Computed values

compound & case & functional & remark & result \\
\hline
hcp Ru(0001) / 1 atomic plane of hcp Ti(0001) / hcp Ru(0001) junction & listed from the bottom up, matched at 16:13:16 surface cells, strained by up to 1.5%, each crystal's close-packed rows turned from the last one's by 14° then 14° & LAK + Landauer transport & the same calculation in r2SCAN missed its lab check on sharp joins of pure metals; an idealized interface & specific resistance 0.910 fΩ m²; mean electron reflection probability 60.5 %; Landauer conductance per area 0.6654 ×10¹⁵ S/m² \\
gaseous CH2Br2 & name: dibromomethane & r2SCAN-D4//ωB97X-D3(BJ) & this method's mean absolute error is over its lab check's limit & vertical ionization energy 10.09 eV \\
aqueous SiH(SiH$_3$)$_2$-SiH$_3$ + H$_3$O⁺ reaction (acid hydrolysis of the Si–Si bond in a cluster model of silicon) & 3 further explicit waters, etchant at 1 mol/L, direct path with no adduct & DLPNO-CCSD(T)/CBS//B3LYP-D4 plus ωB97M-V/SMD solvation & this method missed its lab check; the change with temperature is unreliable; probably too high, as the hydronium must stay beside the bond & log10 of the Eyring rate per bond in s⁻¹ (80 °C, 1 mol/L of etchant) -19.6; log10 of the Eyring rate per bond in s⁻¹ (160 °C, 1 mol/L of etchant) -15.4 \\
initially bare Cu(111), after adsorbing 18.2 N per nm² & reaction NH3(g) → N(surface) + 3/2 H2(g), 0.66 nm² cell & r2SCAN+rVV10 & this method missed its lab check; a rebuilt layer, which a real surface needn't reach & mean reaction energy (from zero up to this coverage) 2.06 eV \\
amorphous indium gallium zinc oxide with an atomic ratio of In:Ga:Zn = 1:3:2 & Ga atom (bonded to 4 O at 1.80 to 2.01 Å), defect-free, quenched sample 4 & r²SCAN & such values missed their lab check; a learned potential made the glass & quadrupole coupling C_Q of ⁷¹Ga 29.3 MHz; field-gradient asymmetry η 0.78 \\
CCO* dissociation into CO* and C* on Ru(10$\bar{1}$5) & - & harmonic transition-state theory on rev-vdW-DF2 & this method missed its lab check on barriers & log10 of the forward rate constant in s⁻¹ (200 °C) 8.2; log10 of the forward rate constant in s⁻¹ (300 °C) 9.2; log10 of the forward rate constant in s⁻¹ (400 °C) 9.9; log10 of the backward rate constant in s⁻¹ (300 °C, per site at unit coverages) 4.7 \\
Si(111) with one H bonded to every outermost Si atom & etch step (*Si)SiH2F + HF(g) → *SiH + SiH2F2(g) (HF breaking the last Si-Si back bond), 1.15 nm² cell & rev-vdW-DF2//r2SCAN+rVV10 & not checked against measurements & adsorption energy before reaction (negative if bound) -0.27 eV; reaction energy (from the separated reactants to the separated products) -1.20 eV; reaction energy (from the separated reactants to the adsorbed products, before desorption) -1.30 eV; desorption energy of the gaseous product 0.10 eV \\
gaseous ZnEt(iPr) & name: ethyl(isopropyl)zinc & ωB97X-D3(BJ) & - & zero-point energy 4.296 eV \\